First-principles data

Crystal & Space group & System & Method & Result & measured \\
\hline
Pb2Te5 & P1, #1 & - & r2SCAN+rVV10 & mass per unit volume 7.20 g/cm³; energy relative to competing phases 99 meV/atom; cohesive energy 2.86 eV/atom & - \\
Bi5Se5S2 & C2/m & - & r2SCAN+rVV10 & mass per unit volume 7.44 g/cm³; energy relative to competing phases 62 meV/atom; cohesive energy 3.07 eV/atom; Fermi-level density of states 0.30 per eV per atom & - \\
NdLi3P2 & P-3m1, #164 & - & HSE06 & mass per unit volume 3.71 g/cm³; energy relative to competing phases -15 meV/atom & - \\
Al2ZnSe4 & I-4, #82 & - & r²SCAN & mass per unit volume 4.27 g/cm³; energy relative to competing phases -30 meV/atom; cohesive energy 3.67 eV/atom & density 4.37 g/cm³ (direct experimental density, not x-ray) \\
NbFeTe2 & P2_1/c, #14 & no spin & r2SCAN+rVV10 & mass per unit volume 7.45 g/cm³; cohesive energy 4.37 eV/atom; Fermi-level density of states 1.112 per eV per atom & - \\
Ti3B3N & Cmcm, #63 & - & r²SCAN & mass per unit volume 4.79 g/cm³; energy relative to competing phases 20 meV/atom; cohesive energy 6.63 eV/atom; Fermi-level density of states 0.27 per eV per atom & - \\
V6OsBiSr4O22 & P1, #1 & - & r²SCAN & mass per unit volume 4.98 g/cm³; energy relative to competing phases 31 meV/atom; cohesive energy 5.81 eV/atom & - \\
SnHfCu2 & Fm-3m, #225 & - & r²SCAN & mass per unit volume 10.92 g/cm³; energy relative to competing phases 145 meV/atom; cohesive energy 4.44 eV/atom; Fermi-level density of states 0.35 per eV per atom & - \\
Ga2CuTi & P4/mmm, #123 & - & r²SCAN & mass per unit volume 7.31 g/cm³; energy relative to competing phases -30 meV/atom; cohesive energy 3.96 eV/atom; Fermi-level density of states 0.38 per eV per atom & - \\
InMg2AgTe4 & I-42m, #121 & - & GGA-PBEsol & mass per unit volume 4.89 g/cm³; energy relative to competing phases 19 meV/atom & - \\
CrYOSe2 & C2/m, #12 & - & r²SCAN & mass per unit volume 5.94 g/cm³; energy relative to competing phases 36 meV/atom; cohesive energy 5.19 eV/atom & - \\
Ga2MgTe4 & I-4, #82 & - & r²SCAN & mass per unit volume 4.89 g/cm³; energy relative to competing phases -7 meV/atom; cohesive energy 2.95 eV/atom & - \\
HfNi15Ge4 & P4/mmm & - & r²SCAN & mass per unit volume 9.88 g/cm³; energy relative to competing phases 11 meV/atom; cohesive energy 4.87 eV/atom; Fermi-level density of states 0.46 per eV per atom & - \\
Ta8Ti7LaC16 & P-1, #2 & - & GGA-PBEsol & mass per unit volume 9.99 g/cm³; energy relative to competing phases 138 meV/atom; Fermi-level density of states 0.31 per eV per atom & - \\
BaSr15Nb8O24N8 & Cm & - & r²SCAN & mass per unit volume 5.36 g/cm³; energy relative to competing phases 3 meV/atom; cohesive energy 6.02 eV/atom & - \\
Y4CS3 & R-3m, #166 & - & r2SCAN+rVV10 & mass per unit volume 4.84 g/cm³; cohesive energy 6.23 eV/atom; Fermi-level density of states 0.285 per eV per atom & - \\
Ti3Cr2Ca3O12 & Ia-3d, #230 & - & r2SCAN+U & mass per unit volume 3.85 g/cm³; energy relative to competing phases 21 meV/atom & - \\
alpha-Ta2C & P-3m1, #164 & - & r2SCAN+rVV10 & mass per unit volume 15.09 g/cm³; energy relative to competing phases -106 meV/atom; cohesive energy 8.85 eV/atom; Fermi-level density of states 0.21 per eV per atom & density 15.05 g/cm³ (Mo2C type, x-ray); Ta2C (hexagonal): cohesive energy 8.58 eV per atom (atomization energy from thermochemical data at 298 K) \\
CaTi2Rh3 & P4/mmm & - & r²SCAN & mass per unit volume 7.43 g/cm³; energy relative to competing phases -20 meV/atom; cohesive energy 5.37 eV/atom; Fermi-level density of states 0.63 per eV per atom & - \\
Al2Pt2Y & P4/nmm, #129 & - & r²SCAN & mass per unit volume 9.74 g/cm³; energy relative to competing phases 8 meV/atom; cohesive energy 5.74 eV/atom; Fermi-level density of states 0.58 per eV per atom & - \\
C & R-3m & - & r2SCAN+D4 & mass per unit volume 2.21 g/cm³; energy relative to competing phases 5 meV/atom; Fermi-level density of states 0.01 per eV per atom & C (pyrolytic carbon): density 2.2 g/cm³ (293 K) \\
Cs12Au6Sn & Im-3 & - & r²SCAN & mass per unit volume 4.79 g/cm³; energy relative to competing phases 39 meV/atom; cohesive energy 1.93 eV/atom; Fermi-level density of states 0.17 per eV per atom & - \\
Mg5SeS4 & R-3m, #166 & - & r²SCAN & mass per unit volume 3.01 g/cm³; energy relative to competing phases 11 meV/atom; cohesive energy 3.92 eV/atom & - \\
CdSr4Ba11O16 & I4/mmm, #139 & - & r2SCAN0 & mass per unit volume 5.92 g/cm³; energy relative to competing phases 62 meV/atom & - \\